{"formula": "Al2PAs", "sg": "R3m", "case": "-2.4% biaxial strain parallel to (0001)", "xc": "PBE", "strain energy [meV per atom]": 14.09, "half-trace of the in-plane stress tensor (compression negative) [GPa]": -4.340}
{"formula": "iridium(IV) oxide", "sg": "P42/mnm", "case": "+1% strain applied along the [001] axis", "xc": "PET-OMAD-S (machine-learned potential)", "strain energy [meV per atom]": 1.749, "tension-positive uniaxial stress [GPa]": 5.096}
{"formula": "La2Sb", "sg": "I4/mmm", "case": "+2% (001) biaxial strain, out-of-plane dimension fixed", "xc": "PET-OMat-S (machine-learned potential)", "strain energy [meV per atom]": 7.950, "half-trace of the in-plane stress tensor (compression negative) [GPa]": 1.859}
{"formula": "cubic CsPbBr3", "sg": "Pm-3m", "case": "+3.6% shear strain between [001] and [110]", "xc": "CHGNet 0.3.0 (machine-learned potential)", "strain energy [meV per atom]": 0.280, "σ_shear [GPa]": 0.052}
{"formula": "rock-salt lanthanum monoarsenide", "case": "+1.5% strain along the [110] axis, no transverse cell relaxation", "xc": "PBEsol", "strain energy [meV per atom]": 2.351, "tension-positive uniaxial stress [GPa]": 1.793}
{"formula": "beta-cristobalite silicon(IV) oxide", "sg": "Fd-3m", "case": "+1% biaxial strain parallel to (110)", "xc": "BKS (force field)", "strain energy [meV per atom]": 2.891, "half-trace of the in-plane stress tensor (compression negative) [GPa]": 2.738}
{"formula": "ScBN2", "sg": "Cm", "case": "-2% biaxial strain parallel to (001)", "xc": "PBE", "strain energy [meV per atom]": 7.515, "half-trace of the in-plane stress tensor (compression negative) [GPa]": -6.132}
{"formula": "Ba2YNbO6", "sg": "Fm-3m", "case": "+1.5% biaxial strain in the (110) plane", "xc": "PBEsol", "strain energy [meV per atom]": 5.719, "half-trace of the in-plane stress tensor (compression negative) [GPa]": 3.978}
{"formula": "LaPb2TaO6", "sg": "R-3", "case": "applied [11-20]–[0001] shear of +2.4%", "xc": "SevenNet-l3i5+D3(BJ) (machine-learned potential)", "strain energy [meV per atom]": 1.187, "σ_shear [GPa]": 1.031}
{"formula": "Ba2ZrTiO6", "sg": "Pmm2", "case": "+3% biaxial strain parallel to (001)", "xc": "LDA", "strain energy [meV per atom]": 24.82, "half-trace of the in-plane stress tensor (compression negative) [GPa]": 9.610}
{"formula": "Co2NiSi6", "sg": "P-3m1", "case": "-0.5% biaxial strain parallel to (0001)", "xc": "GFN1-xTB (tight binding)", "strain energy [meV per atom]": 0.396, "half-trace of the in-plane stress tensor (compression negative) [GPa]": -1.137}
{"formula": "KLaTe2", "sg": "R-3m", "case": "+3% uniaxial strain along [1-100]", "xc": "revPBE", "strain energy [meV per atom]": 4.133, "tension-positive uniaxial stress [GPa]": 1.102}
{"formula": "MoSeTe", "case": "two-dimensional crystal, +1% equibiaxial in-plane strain", "xc": "Stillinger-Weber (force field)", "strain energy [meV per atom]": 2.432, "mean in-plane 2D stress (positive = tensile) [N/m]": 1.118}
{"formula": "Hf6NiSb2", "sg": "P-62m", "case": "+1% (0001) biaxial strain, out-of-plane dimension fixed", "xc": "PET-OMat-S (machine-learned potential)", "strain energy [meV per atom]": 3.525, "half-trace of the in-plane stress tensor (compression negative) [GPa]": 2.641}
{"formula": "Hg2SeTe", "sg": "R3m", "case": "+3% biaxial strain parallel to (10-10)", "xc": "Stillinger-Weber (force field)", "strain energy [meV per atom]": 11.39, "half-trace of the in-plane stress tensor (compression negative) [GPa]": 1.940}
{"formula": "titanium orthosilicate", "sg": "Cmmm", "case": "+3% biaxial strain parallel to (001)", "xc": "rigid-ion Morse (force field)", "strain energy [meV per atom]": 20.45, "half-trace of the in-plane stress tensor (compression negative) [GPa]": 10.71}
{"formula": "barium zinc oxysulfide", "sg": "Cmcm", "case": "-3% strain applied along the [100] axis", "xc": "LDA", "strain energy [meV per atom]": 6.154, "tension-positive uniaxial stress [GPa]": -3.564}
{"formula": "L21 TiFe2Sn", "case": "+1% biaxial strain parallel to (001)", "xc": "PBE", "strain energy [meV per atom]": 2.939, "half-trace of the in-plane stress tensor (compression negative) [GPa]": 3.549}
{"formula": "ZrNCl", "case": "sheet, -1.2% biaxial strain in its plane", "xc": "CHGNet 0.3.0 (machine-learned potential)", "strain energy [meV per atom]": 1.967, "mean in-plane 2D stress (positive = tensile) [N/m]": -1.093}
{"formula": "SrCaTi2O6", "sg": "I-42m", "case": "-1% strain applied along the [110] axis", "xc": "CHGNet 0.3.0 (machine-learned potential)", "strain energy [meV per atom]": 0.224, "tension-positive uniaxial stress [GPa]": -1.624}
{"formula": "Ba2BiTaO6", "sg": "R-3", "case": "+1% biaxial strain in the (0001) plane", "xc": "LDA", "strain energy [meV per atom]": 2.455, "half-trace of the in-plane stress tensor (compression negative) [GPa]": 2.555}
{"formula": "Fe2Co6NiSi3", "sg": "I4/mmm", "case": "-2% strain applied along the [100] axis", "xc": "MACE-MPA-0 (machine-learned potential)", "strain energy [meV per atom]": 2.104, "tension-positive uniaxial stress [GPa]": -2.685}
{"formula": "Ga2Al2As3Bi", "sg": "Pm", "case": "+1.5% biaxial strain in the (001) plane", "xc": "GFN1-xTB (tight binding)", "strain energy [meV per atom]": 3.191, "half-trace of the in-plane stress tensor (compression negative) [GPa]": 1.245}
{"formula": "ScBa2BiO6", "sg": "P4/mmm", "case": "+4.5% biaxial strain parallel to (001)", "xc": "PBE", "strain energy [meV per atom]": 45.55, "half-trace of the in-plane stress tensor (compression negative) [GPa]": 9.453}